[r2SCAN+rVV10] acetylacetone (enol) adsorbed on fluorinated hexagonal La2O3(0001), with 15.0 F per nm², adsorbed as the whole molecule, 0.83 per square nanometre (remark: one of several forms of this termination; the surface is metastable, as it has a lower form): shortest O(adsorbate)-La(surface) bond length = 2.57 Å, maximum change in O–H bond length upon adsorption = -0.031 Å, maximum change in C–O bond length upon adsorption = 0.015 Å